Pb2WO5 [P4mm] / vdW-DF-cx / atomic volume 17.5 Å3/atom